formula; case; method; remark; result
Si dangling bond (backed by two Si and one O) with added SH near the interface of HfO2 on Si(001); 0.5 Å into the Si from interface 1, the upper (001) face of Si against HfO2; HISS; "one site in one model; the site was built around H, so may be tight; a lower structure may be missing; the passivant also bonds to other atoms; not checked against measurements"; "passivation reaction energy (negative if exothermic) exchanging atoms with orthorhombic S8 and H2 molecules (Fermi level at mid-gap of Si) -1.75 eV; ΔE_pass (from H2S, 1/2 H2 released, E_F at Si midgap, negative if exothermic) -1.25 eV"
Si dangling bond (backed by two Ge and one O) with added SH near the interface of HfO2/SiO2 on Si0.75Ge0.25(001) strained to Si; 0.4 Å into the Si0.75Ge0.25 from interface 4, the lower (001) face of Si0.75Ge0.25 against SiO2; r²SCAN; "one site in one model; the site was built around H, so may be tight; a lower structure may be missing; not checked against measurements"; "passivation reaction energy (negative if exothermic) exchanging atoms with orthorhombic S8 and H2 molecules (Fermi level at mid-gap of Si0.75Ge0.25) -2.16 eV; passivation reaction energy (negative if exothermic) from H2S, releasing 1/2 H2 (Fermi level at mid-gap of Si0.75Ge0.25) -1.87 eV"
an O vacancy with added SH near the interface of amorphous SiO2 on amorphous InGaZnO4 (model 2); 1.2 Å into the amorphous InGaZnO4 from interface 1; HISS; "one site in one model; the defect moves or rebonds away from this site; a nearby site is lower; a lower structure may be missing; the passivant doesn't stay bonded at the defect; includes a wider rearrangement of the stack; not checked against measurements"; "passivation reaction energy (negative if exothermic) exchanging atoms with orthorhombic S8 and H2 molecules (Fermi level at mid-gap of amorphous InGaZnO4) -1.16 eV; reaction energy of passivation by H2S with release of 1/2 H2, Fermi level at midgap of amorphous InGaZnO4 (negative = exothermic) -0.66 eV"